Cs2Cu2P6O18·8H2O (#2) by r2SCAN+U => Cs-site Vzz -6.78 ×10²¹ V/m², asymmetry parameter η of the Cs EFG tensor 0.75, magnitude of the Cs quadrupole coupling constant 0.562 MHz, highest NQR transition frequency for Cs 0.113 MHz
CsNa2Be6(BO3)5 (#5) by DFT (r2SCAN) => rigidity modulus 41.8 GPa, elastic modulus (E) 111 GPa, Poisson's ratio ν 0.33, ρ_calc 2.70 g/cc, K 107 GPa, universal anisotropy index A^U 7.3
WRu2P (#123) by DFT (r2SCAN) => plasma energy 5.83 eV, √⟨v_F²⟩ 6.65 ×10⁵ m/s, λ × ρ0 10.3 ×10⁻¹⁶ Ω m², smallest principal plasma frequency 5.60 eV, maximum plasma frequency 5.94 eV, product of resistivity and electron mean free path along the most favourable axis 9.79 ×10⁻¹⁶ Ω m²
Sn5SbSe7 (Cmcm) by r2SCAN+rVV10 => N(EF) with SOC 0.37 per eV per atom